crystal  case  method  remark  Ga 2p binding energy relative to the average for gallium in the defect-free film [eV]
a-InGaZnO4 (low density, 5.24 g/cc)  Ga atom (neighbours O at 1.75, 1.80 and 1.80 Å; nearest metal Zn at 2.78 Å; 2.29 Å from the defect) at an O vacancy (charge +2; the missing O was bonded to 2 Ga and 1 Zn; nearest metals Ga at 2.3 Å, Ga at 2.8 Å, Zn at 3.4 Å and In at 4.0 Å)  HSE06 ΔSCF on r2SCAN geometries  not checked against measurements; a learned potential made the glass; without the cell's charged background, about 0.2 eV higher per unit of positive charge  1.07